{"compound": "Sb₂Te₃", "system": "atomically thin sheet, -1.6% uniaxial strain along the shortest lattice vector", "method": "DFT (LDA)", "remark": "without LO-TO splitting", "highest Γ-point phonon frequency [cm⁻¹]": 186}
{"compound": "NTi", "system": "-0.5% uniaxial deformation along [110]", "method": "GFN1-xTB (tight binding)", "remark": "without LO-TO splitting", "highest Γ-point phonon frequency [cm⁻¹]": 293}
{"compound": "cubic C₄HfTa₃", "space_group": "No. 221", "system": "(111)-plane biaxial strain: +1%", "method": "DFT-PBE", "remark": "without LO-TO splitting", "highest Γ-point phonon frequency [cm⁻¹]": 637}
{"compound": "cubic FePt", "space_group": "No. 221", "system": "lattice fixed to that of FeCo", "method": "DFT-PBE", "remark": "doubtful; without LO-TO splitting", "highest Γ-point phonon frequency [cm⁻¹]": 280}